First-principles data

Mg2Pt3Si2 (R3m) | r2SCAN meta-GGA | absorption of a small sphere in water (400 to 700 nm): 23 μm²/μm³ | absorption of a small sphere in water (700 to 1350 nm): 6.3 μm²/μm³
AuB2Nb2 (Cmmm, No. 65) | r2SCAN meta-GGA | absorption of a small sphere in water (400 to 700 nm): 13 μm²/μm³ | absorption of a small sphere in water (700 to 1350 nm): 5.2 μm²/μm³
MoNb2Zr (Immm, No. 71) | r2SCAN meta-GGA | absorption of a small sphere in water (400 to 700 nm): 12 μm²/μm³ | absorption of a small sphere in water (700 to 1350 nm): 4.3 μm²/μm³
AsGe3Te4Y8 (R-3m, No. 166) | r2SCAN+rVV10 | absorption of a small sphere in water (400 to 700 nm): 13 μm²/μm³ | absorption of a small sphere in water (700 to 1350 nm): 4.0 μm²/μm³
Si2Tc2Th (I4/mmm, No. 139) | r2SCAN meta-GGA | absorption of a small sphere in water (400 to 700 nm): 14 μm²/μm³ | absorption of a small sphere in water (700 to 1350 nm): 7.7 μm²/μm³
palladium ditelluride (C2/m, No. 12) | r2SCAN+rVV10 | absorption of a small sphere in water (400 to 700 nm): 18 μm²/μm³ | absorption of a small sphere in water (700 to 1350 nm): 4.5 μm²/μm³
O4PaRb2 (I4/mmm, No. 139) | r2SCAN meta-GGA | absorption of a small sphere in water (400 to 700 nm): 7.8 μm²/μm³ | absorption of a small sphere in water (700 to 1350 nm): 2.1 μm²/μm³
BaGaInPd2 (P4/nmm, No. 129) | r2SCAN meta-GGA | absorption of a small sphere in water (400 to 700 nm): 33 μm²/μm³ | absorption of a small sphere in water (700 to 1350 nm): 4.6 μm²/μm³